Calculations on CaAl₂Ge₂ (space group P3̄m1, trigonal) with GGA-PBEsol yield a formation energy from the elements of -0.41 eV atom⁻¹.

Calculations on Tl₂MgCl₄ (space group Cmce, orthorhombic) with r2SCAN meta-GGA yield a formation energy from the elements of -1.61 eV atom⁻¹.